First-principles data

CdTe in F-43m, interstitial Na at the Te core of the 30° Shockley partial, Burgers vector 1/6⟨112⟩, line along ⟨110⟩, glide plane (111), lowest core structure found, one defect per 18.5 Å of line | r2SCAN | distance between Na and its closest neighboring atom at the core, charge +1: 3.09 angstrom | Loewdin partial charge of the sodium atom at the dislocation core, for overall defect charge +1: 0.60 e | distance r from the core center, most stable site, charge state +1: 3.1 angstrom | excess Voronoi cell volume in the defect-free core at its preferred segregation site (charge state +1): 1.4 %
SiC in F-43m, no. 216, Na interstitial at the C-core Lomer dislocation, Burgers vector 1/2⟨110⟩, line along ⟨110⟩, glide plane (001), core structure: 5/7 ring, one defect per 12.3 Å of line | r2SCAN (remark: the crystal between the cell's cores is strongly sheared) | distance between Na and its closest neighboring atom at the core, charge +1: 2.22 angstrom | Loewdin partial charge of the sodium atom at the dislocation core, for overall defect charge +1: 0.80 e | distance r from the core center, most stable site, charge state +1: 0.9 angstrom | excess Voronoi cell volume in the defect-free core at its preferred segregation site (charge state +1): 1.1 %
interstitially incorporated Na in amorphous HfSiO4, total cell charge +1, mean over cells of the lowest-energy site | r2SCAN (remark: this method missed its lab check; a learned potential made the glass) | nearest-neighbor distance of Na: 2.23 angstrom